DFT results

With r2SCAN, we obtain for SiCH2 (space group P3m1) an electronic permittivity by r2SCAN of 3.60.

With G0W0 with spin-orbit coupling, we obtain for Zr3TeO8 (space group P-1) a computed band gap of 4.58 eV.

With HSE06, we obtain for Zn4PtO6 (space group Immm) a computed band gap of 2.77 eV.

With r2SCAN, we obtain for Na2TiN2 (space group Ibam) a density of 2.76 g/cm³, an energy above competing phases of 29 meV/atom and a cohesive energy of 4.18 eV/atom.

With r2SCAN, we obtain for Mg3Rh4Hg2H (space group I4/mmm) a net magnetic moment of 0.00 μB/atom.

With HSE06, we obtain for Ba3Mo2O9 (space group R-3c) a computed least direct gap of 4.27 eV and a computed band gap with spin-orbit coupling of 4.21 eV.

Calculations on a (111)-oriented surface of La15AuO24 (space group I4/m) with r2SCAN (remark: perhaps lowered by a distortion) yield a surface energy of 0.79 J/m2.

With r2SCAN+rVV10, we obtain for KTh2Ga2Sn2N2 (space group R-3m) a net magnetic moment of 0.00 μB/atom.

Calculations on Nb6AsSeS6 (space group P-6) with r2SCAN yield a density of 5.26 g/cm³, an energy above competing phases of 52 meV/atom, a cohesive energy of 5.57 eV/atom and a states at Fermi level of 0.40 per eV per atom.

Calculations on α-HfW2O8 with r2SCAN yield a net magnetic moment of 0.00 μB/atom.

With r2SCAN, we obtain for the (21-30) surface of CaTi2MoN4 (space group P63/mmc) a surface energy of 1.15 J/m2.

Calculations on MnCo4Al5 (space group P4/mmm) with r2SCAN yield a largest atomic moment of 2.74 μB, a magnetisation of 0.00 T, a size of the spin polarisation at Fermi level of 0.00 % and a lead of parallel spins over the best other order of -5 meV per magnetic atom.

Calculations on interstitial H in zinc-blende CdTe (space group F-43m) with r2SCAN+rVV10 yield a binding energy of one added H atom of -1.96 eV, a volume that one added H atom takes up of 0.1 Å³ and a change of the cell's net moment with one H atom added of 0.99 μB.

With HSE06, we obtain for LiNbN2 (space group Pnma) a computed least direct gap of 2.10 eV.

Calculations on Li3TaO4 (space group I-43m) (ion: H, by: interstitial, directions: 3) with HSE06 (on a learned potential's structures, which DFT didn't relax again where its forces were small, with any size correction from that potential's own relaxations, and in HSE06's lattice) yield a migration barrier for interstitial H in all three directions, by HSE06 of 0.35 eV.

Experimentally, CuAlO2 (R-3m) has a density of 5.104 g/cm³ (rhombohedral, X-ray). With r2SCAN+rVV10, we obtain for delafossite CuAlO2 (space group R-3m) a density of 5.18 g/cm³, an energy above competing phases of -20 meV/atom and a cohesive energy of 5.72 eV/atom.

With HSE06, we obtain for Tl2Ca2O5 (space group Cmc21) a computed band gap of 2.18 eV.

Calculations on HfTiN2I2 (space group P2/c) with rev-vdW-DF2 yield a density of 6.28 g/cm³ and an energy above competing phases of 33 meV/atom.

With r2SCAN, we obtain for RbSc4Zr3N8 (space group R-3m) a surface energy of the lowest termination of the easiest face of 0.44 J/m² and a work function of the lowest termination of the easiest face of 2.29 eV.

Calculations on a (001)-oriented surface of Rh5CuIn4Ga2 (space group Pmmn) with r2SCAN (remark: on the second side of (001), nearest to Rh) yield a barrier to splitting gaseous H2 in r2SCAN of 0.11 eV.

Calculations on ordered Sc0.0625Ga0.9375N (space group I-43m) with r2SCAN yield a bulk modulus of 192 GPa.

Calculations on Bi2O2(TeO3) (space group Aem2) with r2SCAN+rVV10 yield a formation energy of -1.33 eV/atom.

Calculations on Na3SbO (space group P-1) with r2SCAN+rVV10 yield a formation energy of -1.05 eV/atom.

Calculations on a (112)-oriented surface of Cu24Al7Sn (space group I4/mmm) with r2SCAN yield a surface energy of 1.41 J/m2.

Calculations on a (100)-oriented surface of ThSiS4 (space group P21/c) with PBEsol yield an ionization energy of 6.48 eV.

With r2SCAN+rVV10, we obtain for the (010) surface of Cs8TlPb8Br23 (space group Cm) a surface energy of 0.23 J/m2.

Calculations on K4CdAs2 (space group R-3m) with a fit to the RPA's screening (on r2SCAN's bands) yield an inverse range of the screening of 1.03 Å⁻¹.

With r2SCAN, we obtain for Ce4Tc7Ge6 (space group Im-3m) a computed band gap of 0.00 eV.

Calculations on Lu3CuS5 (space group P2/m) with r2SCAN+rVV10 yield a formation energy of -1.94 eV/atom.

With r2SCAN, we obtain for Sc2NbAlC2 (space group P63/mmc) a bulk modulus of 135 GPa.

With HSE06, we obtain for Tb19As7Se18 (space group P1) (remark: 4f levels left out) a computed least direct gap of 1.21 eV and a computed band gap with spin-orbit coupling of 0.83 eV.

With r2SCAN, we obtain for a (151)-oriented surface of Zr3Al6Ge (space group Cmmm) a work function of 4.02 eV.